Compound  Space group  Functional  Result
rhombohedral Mg₂TeS  R3m  r2SCAN+rVV10  rms atomic displacement of magnesium per Cartesian direction at 0 K 0.062 Å; rms atomic displacement of tellurium per Cartesian direction at 0 K 0.044 Å; rms atomic displacement of sulfur per Cartesian direction at 0 K 0.056 Å
orthorhombic SiSeS  Cmmm  r2SCAN+rVV10  rms atomic displacement of silicon per Cartesian direction at 0 K 0.052 Å; rms atomic displacement of selenium per Cartesian direction at 0 K 0.049 Å; rms atomic displacement of sulfur per Cartesian direction at 0 K 0.058 Å
Fe₂AlB₂ MAB phase  -  r²SCAN  rms atomic displacement of iron per Cartesian direction at 0 K 0.036 Å; rms atomic displacement of aluminum per Cartesian direction at 0 K 0.046 Å; rms atomic displacement of boron per Cartesian direction at 0 K 0.053 Å
U3O8  Cmcm  r2SCAN+U  rms atomic displacement of uranium per Cartesian direction at 0 K 0.025 Å; rms atomic displacement of oxygen per Cartesian direction at 0 K 0.065 Å
Ni2In-type MnPtGa  -  r²SCAN  rms atomic displacement of manganese per Cartesian direction at 0 K 0.045 Å; rms atomic displacement of platinum per Cartesian direction at 0 K 0.033 Å; rms atomic displacement of gallium per Cartesian direction at 0 K 0.043 Å
LaNi4B  P6/mmm  r²SCAN  rms atomic displacement of lanthanum per Cartesian direction at 0 K 0.036 Å; rms atomic displacement of nickel per Cartesian direction at 0 K 0.043 Å; rms atomic displacement of boron per Cartesian direction at 0 K 0.058 Å
tetragonal AgI  P4/nmm  r2SCAN+rVV10  rms atomic displacement of silver per Cartesian direction at 0 K 0.060 Å; rms atomic displacement of iodine per Cartesian direction at 0 K 0.050 Å
monoclinic K₂VO₂(PO₄)  P2₁/c  r²SCAN  rms atomic displacement of potassium per Cartesian direction at 0 K 0.067 Å; rms atomic displacement of vanadium per Cartesian direction at 0 K 0.046 Å; rms atomic displacement of phosphorus per Cartesian direction at 0 K 0.047 Å; rms atomic displacement of oxygen per Cartesian direction at 0 K 0.069 Å
tetragonal AlPO₄  I-4  r²SCAN  rms atomic displacement of aluminum per Cartesian direction at 0 K 0.047 Å; rms atomic displacement of phosphorus per Cartesian direction at 0 K 0.043 Å; rms atomic displacement of oxygen per Cartesian direction at 0 K 0.064 Å
orthorhombic YScS₃  Pnma  r²SCAN  rms atomic displacement of yttrium per Cartesian direction at 0 K 0.044 Å; rms atomic displacement of scandium per Cartesian direction at 0 K 0.046 Å; rms atomic displacement of sulfur per Cartesian direction at 0 K 0.053 Å
orthorhombic BaSm₂O₄  Pnma  r²SCAN  rms atomic displacement of barium per Cartesian direction at 0 K 0.036 Å; rms atomic displacement of samarium per Cartesian direction at 0 K 0.031 Å; rms atomic displacement of oxygen per Cartesian direction at 0 K 0.059 Å
monoclinic Na₂TiO₃  C2/c  r²SCAN  rms atomic displacement of sodium per Cartesian direction at 0 K 0.062 Å; rms atomic displacement of titanium per Cartesian direction at 0 K 0.040 Å; rms atomic displacement of oxygen per Cartesian direction at 0 K 0.058 Å
orthorhombic Zr₂Ga₃  Fdd2  r²SCAN  rms atomic displacement of zirconium per Cartesian direction at 0 K 0.036 Å; rms atomic displacement of gallium per Cartesian direction at 0 K 0.041 Å
Na4OsH6  R-3c  r²SCAN  rms atomic displacement of sodium per Cartesian direction at 0 K 0.074 Å; rms atomic displacement of osmium per Cartesian direction at 0 K 0.034 Å; rms atomic displacement of hydrogen per Cartesian direction at 0 K 0.145 Å
Ru3Sn7  Im-3m  r²SCAN  rms atomic displacement of ruthenium per Cartesian direction at 0 K 0.034 Å; rms atomic displacement of tin per Cartesian direction at 0 K 0.037 Å
tetragonal MgZnTe₂  I-42d  r2SCAN+rVV10  rms atomic displacement of magnesium per Cartesian direction at 0 K 0.063 Å; rms atomic displacement of zinc per Cartesian direction at 0 K 0.051 Å; rms atomic displacement of tellurium per Cartesian direction at 0 K 0.042 Å
tetragonal Al₂GeSe  I-42d  r²SCAN  rms atomic displacement of aluminum per Cartesian direction at 0 K 0.055 Å; rms atomic displacement of germanium per Cartesian direction at 0 K 0.043 Å; rms atomic displacement of selenium per Cartesian direction at 0 K 0.042 Å
orthorhombic Na₂Zn₂Si₂O₇  Ama2  r²SCAN  rms atomic displacement of sodium per Cartesian direction at 0 K 0.068 Å; rms atomic displacement of zinc per Cartesian direction at 0 K 0.043 Å; rms atomic displacement of silicon per Cartesian direction at 0 K 0.042 Å; rms atomic displacement of oxygen per Cartesian direction at 0 K 0.058 Å
gamma-PdCl₂  -  r2SCAN+rVV10  rms atomic displacement of palladium per Cartesian direction at 0 K 0.041 Å; rms atomic displacement of chlorine per Cartesian direction at 0 K 0.057 Å
6H-Ba₃ZnSb₂O₉  -  r²SCAN  rms atomic displacement of barium per Cartesian direction at 0 K 0.038 Å; rms atomic displacement of zinc per Cartesian direction at 0 K 0.042 Å; rms atomic displacement of antimony per Cartesian direction at 0 K 0.030 Å; rms atomic displacement of oxygen per Cartesian direction at 0 K 0.062 Å
TiW  Amm2  r²SCAN  rms atomic displacement of titanium per Cartesian direction at 0 K 0.042 Å; rms atomic displacement of tungsten per Cartesian direction at 0 K 0.028 Å
rhombohedral SrCaSeS  R3m  r2SCAN+rVV10  rms atomic displacement of strontium per Cartesian direction at 0 K 0.042 Å; rms atomic displacement of calcium per Cartesian direction at 0 K 0.051 Å; rms atomic displacement of selenium per Cartesian direction at 0 K 0.043 Å; rms atomic displacement of sulfur per Cartesian direction at 0 K 0.053 Å
rhombohedral Na₄BiPu₃S₈  R-3m  r²SCAN  rms atomic displacement of sodium per Cartesian direction at 0 K 0.074 Å; rms atomic displacement of bismuth per Cartesian direction at 0 K 0.035 Å; rms atomic displacement of plutonium per Cartesian direction at 0 K 0.032 Å; rms atomic displacement of sulfur per Cartesian direction at 0 K 0.054 Å
Cu6SnWS8  F-43m  r²SCAN  rms atomic displacement of copper per Cartesian direction at 0 K 0.051 Å; rms atomic displacement of tin per Cartesian direction at 0 K 0.038 Å; rms atomic displacement of tungsten per Cartesian direction at 0 K 0.031 Å; rms atomic displacement of sulfur per Cartesian direction at 0 K 0.050 Å
hexagonal KMn(CO₃)F  P-6c2  r2SCAN+U  rms atomic displacement of potassium per Cartesian direction at 0 K 0.062 Å; rms atomic displacement of manganese per Cartesian direction at 0 K 0.048 Å; rms atomic displacement of carbon per Cartesian direction at 0 K 0.055 Å; rms atomic displacement of oxygen per Cartesian direction at 0 K 0.067 Å; rms atomic displacement of fluorine per Cartesian direction at 0 K 0.081 Å
CsHoSiS4  P212121  r2SCAN+rVV10  rms atomic displacement of cesium per Cartesian direction at 0 K 0.051 Å; rms atomic displacement of holmium per Cartesian direction at 0 K 0.037 Å; rms atomic displacement of silicon per Cartesian direction at 0 K 0.048 Å; rms atomic displacement of sulfur per Cartesian direction at 0 K 0.054 Å
K2SnAs2S6  P-3  r2SCAN+rVV10  rms atomic displacement of potassium per Cartesian direction at 0 K 0.069 Å; rms atomic displacement of tin per Cartesian direction at 0 K 0.039 Å; rms atomic displacement of arsenic per Cartesian direction at 0 K 0.046 Å; rms atomic displacement of sulfur per Cartesian direction at 0 K 0.059 Å
MoAl4  Cm  r²SCAN  rms atomic displacement of molybdenum per Cartesian direction at 0 K 0.031 Å; rms atomic displacement of aluminum per Cartesian direction at 0 K 0.053 Å
rhombohedral Tb₇MnBr₁₂  R-3  r2SCAN+rVV10  rms atomic displacement of terbium per Cartesian direction at 0 K 0.037 Å; rms atomic displacement of manganese per Cartesian direction at 0 K 0.044 Å; rms atomic displacement of bromine per Cartesian direction at 0 K 0.052 Å
AlAsO4  P3121  r²SCAN  rms atomic displacement of aluminum per Cartesian direction at 0 K 0.047 Å; rms atomic displacement of arsenic per Cartesian direction at 0 K 0.038 Å; rms atomic displacement of oxygen per Cartesian direction at 0 K 0.064 Å
cubic NbGe  P2₁3  r²SCAN  rms atomic displacement of niobium per Cartesian direction at 0 K 0.034 Å; rms atomic displacement of germanium per Cartesian direction at 0 K 0.040 Å
Heusler Co₂NbGa  -  r²SCAN  rms atomic displacement of cobalt per Cartesian direction at 0 K 0.040 Å; rms atomic displacement of niobium per Cartesian direction at 0 K 0.032 Å; rms atomic displacement of gallium per Cartesian direction at 0 K 0.038 Å